Calculated properties

KZn(CO3)F (P-6c2) | r2SCAN+rVV10 | crystal density 3.42 g/cm³ | ΔE vs. competing phases -24 meV/atom | cohesive energy per atom 4.86 eV/atom
As2S5 (diarsenic pentasulfide) (P21/c) | r2SCAN+rVV10 | crystal density 2.94 g/cm³ | ΔE vs. competing phases 66 meV/atom | cohesive energy per atom 3.13 eV/atom
TbSnTe (P4/nmm) | r2SCAN | crystal density 7.93 g/cm³ | ΔE vs. competing phases 37 meV/atom | DOS(E_F) 0.49 per eV per atom
tetradymite (Bi2Te2S) | r2SCAN+D4 | crystal density 7.26 g/cm³ | ΔE vs. competing phases -11 meV/atom [observed: density = 7.3 g/cm³ (tetradymite)]
PbZrO4 (P2/c) | r2SCAN | crystal density 7.64 g/cm³ | ΔE vs. competing phases 35 meV/atom | cohesive energy per atom 5.63 eV/atom
Zn2TeO5 (C2/c) | r2SCAN | crystal density 6.29 g/cm³ | ΔE vs. competing phases 20 meV/atom | cohesive energy per atom 3.80 eV/atom
Mg2Ga2S5 (P-3m1) | r2SCAN+rVV10 | crystal density 3.22 g/cm³ | ΔE vs. competing phases 8 meV/atom | cohesive energy per atom 4.00 eV/atom
Ga2Hf5N3 (R-3m) | r2SCAN | crystal density 12.23 g/cm³ | ΔE vs. competing phases 48 meV/atom | cohesive energy per atom 6.58 eV/atom | DOS(E_F) 0.30 per eV per atom
TlPaO3 (Pm-3m) | PBEsol | crystal density 9.73 g/cm³ | ΔE vs. competing phases -28 meV/atom
SrCu2S2 (I41/amd) | r2SCAN | crystal density 4.19 g/cm³ | ΔE vs. competing phases 42 meV/atom | cohesive energy per atom 4.18 eV/atom
La3ZnCrS7 (P63) | r2SCAN | crystal density 4.53 g/cm³ | ΔE vs. competing phases 34 meV/atom | cohesive energy per atom 5.05 eV/atom
Y2Ni4AlSi3 (P-4m2) | PBEsol | crystal density 5.90 g/cm³ | ΔE vs. competing phases -12 meV/atom | DOS(E_F) 0.57 per eV per atom